First-principles data

Calculations on neutral V_P (6-fold site) in Ni₄La₂P₃ (I4̄m2, no. 119) (36-atom supercell) with DFT (r2SCAN) yield an average outward displacement of the defect's nearest neighbors of 0.064 Å and a maximum host-atom displacement of 0.426 Å.